Calculated properties

PbSnAs2, sheet
functional: rSCAN
remark: doubtful
ionization energy: 4.55 eV

HfZrP2Br2, sheet, on the lattice of HfZrP2Cl2
functional: DFT (PBE)
remark: doubtful
ionization energy: 6.45 eV

BiSbTe3, two-dimensional structure
functional: HSE06@PBE
ionization energy: 5.42 eV

Sb2SeTe2, two-dimensional structure
functional: DFT-LDA
remark: doubtful
ionization energy: 5.61 eV

PbSe, sheet, on the lattice of SnSe
functional: PW91
remark: doubtful: a control may not isolate what it is meant to, or may not be quite as described
ionization energy: 4.30 eV

Hf3S4Se2, two-dimensional structure, biaxial strain ε_∥ = -1.5%
functional: r2SCAN meta-GGA
ionization energy: 6.13 eV

Sb2Se2Te, sheet, +3% biaxial strain in its plane
functional: DFT (PBE)
remark: doubtful
ionization energy: 5.71 eV

Si3H, two-dimensional structure, biaxial strain ε_∥ = +1%
functional: HSE06 hybrid DFT
ionization energy: 5.09 eV

ordered GeS0.5Se0.5, two-dimensional structure, biaxial strain ε_∥ = +4%
functional: DFT-LDA
ionization energy: 5.13 eV

WMoO6, sheet
functional: DFT (PBE)
remark: doubtful
ionization energy: 8.13 eV

MoSeS, two-dimensional structure
functional: DFT-LDA
remark: doubtful
ionization energy: 5.53 eV

PtS2, two-dimensional structure
functional: DFT (PBE)
ionization energy: 6.36 eV

Hf2TiS6, sheet, +1.5% biaxial strain in its plane
functional: rev-vdW-DF2
ionization energy: 6.39 eV

InTe, sheet
functional: r2SCAN meta-GGA
ionization energy: 5.24 eV

SnScSbTe4, two-dimensional structure
functional: r2SCAN meta-GGA
remark: doubtful
ionization energy: 4.28 eV

HfZrO4, sheet, +2% uniaxial strain in its plane, at right angles to a shortest lattice vector
functional: DFT (PBEsol)
ionization energy: 7.81 eV

MoSeTe, sheet
functional: LAK
remark: doubtful
ionization energy: 4.76 eV

In3Se2S, two-dimensional structure
functional: PBEsol+D3(BJ)
remark: doubtful
ionization energy: 5.98 eV

SnSb2Te4, two-dimensional structure, biaxial strain ε_∥ = +2%
functional: DFT (PBEsol)
ionization energy: 5.01 eV

MoSe2, two-dimensional structure
functional: PBE+rVV10L
ionization energy: 5.34 eV

PbTiBr6, two-dimensional structure
functional: DFT (PBEsol)
ionization energy: 6.65 eV

Ge3BiSb5Te12, two-dimensional structure
functional: DFT (PBEsol)
ionization energy: 4.91 eV

WSe2, two-dimensional structure, biaxial strain ε_∥ = +2%
functional: DFT (PBE)
ionization energy: 5.19 eV

Mo3S5Te, two-dimensional structure
functional: vdW-DF2
remark: doubtful
ionization energy: 5.43 eV

BiGaSe2Te, two-dimensional structure, constrained to the BiSbSe2Te lattice
functional: HSE06@PBE
remark: doubtful
ionization energy: 6.28 eV

AlN, two-dimensional structure
functional: HSE06@PBE
ionization energy: 6.23 eV

Bi2Sb2Te3Se3, two-dimensional structure
functional: HSE06@PBE
ionization energy: 5.53 eV

Ga6TeSe2S3, sheet
functional: DFT-LDA
remark: doubtful
ionization energy: 6.22 eV

ScSb3Te6, two-dimensional structure
functional: DFT (PBEsol)
remark: doubtful
ionization energy: 5.31 eV

ordered SnS0.5Se0.5, two-dimensional structure, +2.4% uniaxial strain along the shortest lattice vector, other dimensions fixed
functional: rev-vdW-DF2
remark: doubtful
ionization energy: 4.58 eV

Al6Se5S, two-dimensional structure
functional: HSE06@PBE
ionization energy: 6.37 eV

ordered Cd0.5Zn0.5Cl2, two-dimensional structure, biaxial strain ε_∥ = +1%
functional: PW91
ionization energy: 7.96 eV